At the r2SCAN level, Mg2SeS [P-4m2, #115] (-3% uniaxial strain along [100]) shows a calculated band gap of 3.3 eV.